Calculated properties

r2SCAN gives hexagonal HfZrPt$_6$ (#194) a formation energy of -1.14 eV/atom.

vdW-DF-cx predicts that orthorhombic SiSe (#36) has a formation energy of -0.26 eV/atom.

r2SCAN predicts that Sc2MgO (R-3m) has a formation energy of -1.58 eV/atom.

r2SCAN gives ScTcSn4 (I4/mcm) a formation energy of -0.30 eV/atom.

PBEsol gives tetragonal Ac$_5$GeTe$_4$ (#87) a formation energy of -1.42 eV/atom.

HSEsol predicts that Ca5Se4S (I-4m2) has a formation energy of -1.98 eV/atom.

r2SCAN+U gives monoclinic V$_2$(SO$_4$)$_3$ (#14) a formation energy of -1.86 eV/atom.

r2SCAN predicts that tetragonal NdPtGa$_3$ (#119) has a formation energy of -0.81 eV/atom.